Simulation summary

L10 PdHg ((001)-plane biaxial strain: +1.5%) was studied in PBE, where its strain along the (001) plane normal equals -2.141 %.
Within PBE, Mn$_3$Co (No. 123) ((001)-plane biaxial strain: +1%) (remark: doubtful) is found to have a strain along the (001) plane normal of -0.864 %.